DFT results

AgCuS (Cmcm), Br substituting for S, 1 in 8 by PET-MAD-S 1.6 (machine-learned potential) → substitution energy 0.76 eV
Ta7Mo (Cmmm, #65) by PBEsol → density of states within about 0.4 eV of the Fermi level 1.175 states/eV per atom, shear modulus (Hill average) 69.72 GPa, Young's modulus (Hill average) 188.8 GPa, Poisson's ratio (Hill average) 0.354
Sc5Pt4Sn (P4/mmm, #123), Hf_{Sc} (site 3 of 3), 1-in-20 replacement by r2SCAN → substitution energy 0.81 eV
Ni2B (I4/mcm, #140), Al_{B}, Al doping level: 12.5% by AM05 → density of states within about 0.4 eV of the Fermi level 0.677 states/eV per atom
BaRu2Ge2(010) surface (Fddd, #70), film thickness 7.9 Å by PBEsol → density of states within about 0.2 eV of the Fermi level 0.774 states/eV per atom
IrPt2, (10-10) film, about 12 Å thick ({211} on the underlying cubic axes) by LDA → density of states within about 0.2 eV of the Fermi level 1.571 states/eV per atom
Co2Al5 (P63/mmc, #194), Ir_{Co} (12-fold site), 1-in-8 replacement by mBEEF (remark: doubtful: it includes the strain energy of another functional's geometry) → substitution energy -1.24 eV
Mg2SeI2, freestanding sheet by HSE06 → ionization potential 6.81 eV
Gd2Ge2O7(110) surface (C2/m, #12), film thickness 11.1 Å by r2SCAN+SOC → largest spin moment on one atom 6.732 μB, largest orbital moment on one atom, in size 0.004 μB
Sc5Ru4Pt (P4/mmm, #123) by LDA → density of states within about 0.2 eV of the Fermi level 0.671 states/eV per atom
Rh2Pd(0001) surface (P-3m1, #164), film thickness 6.6 Å by PBEsol → density of states within about 0.2 eV of the Fermi level 2.340 states/eV per atom
Co2PdNi2(001) surface (I4/mmm, #139), film thickness 8.8 Å by PBEsol → surface energy 2.49 J/m2
Ga4PAs2Sb (Pm, #6), V_{Sb}^{0}, relative to the pure elements, supercell of 32 atoms by PBEsol (remark: doubtful) → formation energy 1.99 eV
AgCu2SnSe4 (I-42m), neutral Sn vacancy, 32-atom cell, from the pure elements by r2SCAN → formation energy 3.39 eV
Ta5W4Ru, (110)-oriented slab, thickness ~9 Å, Co replacing the outermost Ru atoms by HSEsol → work function 4.93 eV
ScInAlN3 (P3m1), Hg substituting for In (site 1 of 2), 1 in 6 by r2SCAN → substitution energy 3.79 eV